crystal, space group, case, theory, Si–F–Si bond angle [°]
α-quartz SiO2, P3221, "fluorine-on-oxygen substitution (F_O), charge +1, C1 symmetry, atom: the defect's F, with 2 Si as neighbours", r2SCAN, 145